First-principles data

PBEsol on HSE06 geometries run on wurtzite AlN (P63mc), Zr on Al's site next to Zr on Al's site, charge +1, spin 1/2, about Cs symmetry, nucleus: Zr with 4 N at 2.04 to 2.09 Å, part of the defect and with the most spin, mean of 2 alike (remark: hardly checked against measurements for such a metal; much of the isotropic part may be the PAW potential's error; the isotropic part is numerically unsure by about 3 MHz; the orbital term is left out, and may be large; the isotropic part lacks core polarization) finished: isotropic ⁹¹Zr hyperfine coupling a = -6.81 MHz
HSE06 hybrid DFT run on monoclinic ZrO2 (P2_1/c), (Hf(Zr)–Cl(O)) defect complex, charge 0, spin 1/2, on the O site with 3 Zr at a mean 2.09 Å, about C1 symmetry, nucleus: Zr with 7 O at 2.06 to 2.29 Å, 5.58 Å from the atom with the most spin (remark: hardly checked against measurements for such a metal; much of the isotropic part may be the PAW potential's error; the isotropic part is numerically unsure by about 3 MHz; the orbital term is left out, and may be large; the isotropic part lacks core polarization) finished: isotropic ⁹¹Zr hyperfine coupling a = -5.51 MHz
HSE06 hybrid DFT run on ordered Hf0.5Zr0.5O2 (Pc), (N(O)–Ga(Hf)) defect complex, polar orthorhombic phase, Hf and Zr in alternate (001) planes, charge +1, spin 1/2, on the O site with 2 Hf and 1 Zr at a mean 2.11 Å, about C1 symmetry, nucleus: Zr with 7 O at 2.04 to 2.31 Å, 3.08 Å from the atom with the most spin (remark: the isotropic part is numerically unsure by about 3 MHz; the isotropic part lacks core polarization) finished: isotropic ⁹¹Zr hyperfine coupling a = -18.5 MHz
DD-PBE0 on HSE06 geometries run on quartz (SiO2) (P3_221), (Cu(i)–Zr(Si)) defect complex, charge +2, spin 1/2, about C1 symmetry, nucleus: Zr with 4 O at 1.88 to 2.06 Å, part of the defect, 3.0 Å from the atom with the most spin (remark: hardly checked against measurements for such a metal; the isotropic part is numerically unsure by about 3 MHz; the isotropic part lacks core polarization) finished: isotropic ⁹¹Zr hyperfine coupling a = 3.29 MHz